DFT results

Task: estimate the AM05 result for Sc2Co3Al (R-3m).
Answer: DOS near EF (about ±0.4 eV) 1.254 states/eV per atom

Q: What does DFT (r2SCAN) give for a (010) surface slab of ScZrZn3 (about 13 Å thick (on the ordered crystal's own axes), with Mg for the outermost Sc)?
A: The DOS near EF (about ±0.2 eV) is 0.577 states/eV per atom.

Q: What does DFT (PBEsol) give for V4In2CN (10-10) (P-3m1) (12.9 Å film)?
A: The average distance from each atom to its closest neighbor is 2.178 angstrom, the geometric slab thickness excluding atomic radii is 12.76 angstrom and the minimum interatomic distance is 1.881 angstrom.

Q: What does PET-OMat-S+D3(BJ) (machine-learned potential) give for Li4Si2TeSe4S (Cm)?
A: The isotropic shear modulus μ (Hill approximation) is 15.00 GPa, the Hill-averaged Young's modulus is 39.18 GPa, the highest Γ-point phonon frequency of the simulation cell is 466.2 cm⁻¹, the mixing energy relative to Li2SiSe2S and Li2SiTeSe2 in the Cmc21 structure is 11.24 meV/atom, the Poisson's ratio from the Hill-averaged bulk and shear moduli is 0.306 and the polycrystalline longitudinal sound velocity is 3.938 km s⁻¹.

Task: estimate the DFT (LDA) result for Na4InBr5 (100) (I4/m) (9.6 Å film).
Answer: valence band maximum below the vacuum level 5.3 eV

Task: estimate the hybrid DFT (HSE06) result for Sc2PdZn6 (100) (C2/m) (9.0 Å film).
Answer: DOS near EF (about ±0.2 eV) 0.362 states/eV per atom

Task: estimate the rVV10 result for PdNb2S4Se2 (C2/m).
Answer: DOS near EF (about ±0.2 eV) 0.175 states/eV per atom

Task: estimate the DFT (PBEsol) result for tungsten replacing niobium (W_Nb) in A15 Nb3Rh (8.33% W).
Answer: DOS near EF (about ±0.4 eV) 0.935 states/eV per atom

Q: What does DFT (PBEsol) give for FeGeOS (P212121)?
A: The DOS near EF (about ±0.4 eV) is 0.491 states/eV per atom, the spin polarization ratio near the Fermi energy is -14.66 %, the isotropic shear modulus μ (Hill approximation) is 49.21 GPa, the Hill-averaged Young's modulus is 121.2 GPa, the max. atomic spin moment ms is 1.214 μ_B and the Poisson's ratio from the Hill-averaged bulk and shear moduli is 0.231.

Task: estimate the DFT (r2SCAN) result for a neutral barium vacancy (V_Ba) (next to 6 Ag and 1 Ga) in Ba4Ag3Ga (Pmm2) (32-atom cell, from the pure elements).
Answer: formation enthalpy 1.6 eV

Q: What does DFT (r2SCAN) give for zinc replacing iron (Zn_Fe) (13-fold site) in epsilon-Fe5Al8 (1 in 10)?
A: The substitutional energy is 0.7 eV.

Q: What does DFT (PBEsol) give for Zr5Mo (110) (P4/mmm) (9.3 Å film)?
A: The DOS near EF (about ±0.2 eV) is 1.515 states/eV per atom.

Task: estimate the MACE-MPA-0 (machine-learned potential) result for BaCaAsP (P3m1).
Answer: atomic volume 30 Å³/atom

Q: What does r²SCAN-L give for a neutral aluminum vacancy (V_Al) (next to 8 Al and 4 Cu) in TaCuAl6 (P4/mmm) (32-atom cell)?
A: The DOS near EF (about ±0.4 eV) is 0.476 states/eV per atom.

Q: What does r²SCAN+SOC give for neutral interstitial strontium (Sr_i) in SrLaSi4 (I-4m2) (30-atom cell)?
A: The DOS near EF (about ±0.4 eV) is 0.348 states/eV per atom.

Task: estimate the DFT (r2SCAN) result for La2Cu4GeSbP2 (I212121).
Answer: mean bond length at the P site for 4-fold coordination 2.414 angstrom

Q: What does DFT (PBEsol) give for BaIr2BAs (100) (I4mm) (7.9 Å film)?
A: The vacuum work function is 3.9 eV.

Task: estimate the PBEsol+D3 result for oxygen replacing nitrogen (O_N) (next to 1 Al and 3 Ga) in InGa3Al2N6 (P31m) (1 in 18) (remark: doubtful: it includes the strain energy of another functional's geometry).
Answer: substitutional energy -0.5 eV

Task: estimate the DFT (PBEsol) result for a neutral Li vacancy (site 5 of 5) in Li3VF6 (C2/c) (60-atom cell).
Answer: theoretical HOMO-LUMO energy gap ΔEHL 0.000 eV

Q: What does DFT (r2SCAN) give for a neutral Y interstitial in Y8InSn5 (I-4) (28-atom cell, from the pure elements)?
A: The formation enthalpy is 2.6 eV.

Task: estimate the DFT (r2SCAN) result for BeAg2SiTeSe3 (P1).
Answer: E_f -0.4 eV/atom

Q: What does DFT (r2SCAN) give for thallium replacing indium (Tl_In) in InCrO2 (R-3m) (1 in 7) (remark: doubtful: it includes the strain energy of another functional's geometry)?
A: The substitutional energy is 1.2 eV.

Q: What does PET-OMAD-S (machine-learned potential) give for Hf3RhCu2 (P4/mmm) (remark: without LO-TO splitting)?
A: The highest optical phonon frequency at Γ is 147 cm⁻¹.

Q: What does DFT (r2SCAN) give for palladium replacing tantalum (Pd_Ta) (6-fold site) in Ta4AlC3 MAX phase (3.12% Pd)?
A: The unit-cell edge length a is 3.123 angstrom, the lattice constant c is 24.22 angstrom, the average nearest-neighbor distance at the 6-coordinate dopant site is 2.307 angstrom and the lattice volume change on a per-atom basis is 0.153 %.

Q: What does DFT (r2SCAN) give for TaMoN (Cm)?
A: The DOS near EF (about ±0.2 eV) is 0.587 states/eV per atom and the Fermi-surface average of vF is 3.675 10⁵ m/s.

Q: What does DFT (r2SCAN) give for tellurium replacing arsenic (Te_As) (site 3 of 3) in Ga2AlAs3 (Cc) (1 in 24) (remark: doubtful)?
A: The substitutional energy is 1.3 eV.

Task: estimate the r²SCAN+D4 result for Cd6Zn2S2AsSe5 (Pm) (close pair) (remark: doubtful).
Answer: total spin moment ms of the cell 0.222 μ_B and max. atomic spin moment ms 0.059 μ_B

Q: What does DFT (r2SCAN) give for PdAu2Sn4 (110) (C2/m) (7.8 Å film)?
A: The DOS near EF (about ±0.2 eV) is 0.440 states/eV per atom.

Q: What does DFT (LDA) give for neutral antisite zinc on the scandium sublattice (Zn_Sc) in Sc3Co2Zn3 (P-62m) (24-atom cell)?
A: The DOS near EF (about ±0.4 eV) is 0.776 states/eV per atom.

Q: What does DFT (r2SCAN) give for Zr3TiVGe3 (P-31m)?
A: The unit-cell edge length a is 7.828 angstrom and the lattice constant c is 5.321 angstrom.

Q: What does r²SCAN+rVV10+SOC give for gold replacing lead (Au_Pb) in PbSnS2 (P3m1) (1 in 9)?
A: The theoretical HOMO-LUMO energy gap ΔEHL is 0.000 eV.

Task: estimate the DFT (PBEsol) result for the (100) surface of BaMn2Bi2 (I4/mmm) (9.1 Å film) (remark: not the ground state).
Answer: DOS near EF (about ±0.2 eV) 0.917 states/eV per atom, spin polarization ratio near the Fermi energy -22.00 % and max. atomic spin moment ms 3.699 μ_B